First-principles data

According to PBE, a neutral As-on-P antisite in Ga4As3P (P-43m) (32-atom cell, from the pure elements) has a formation energy of 0.10 eV.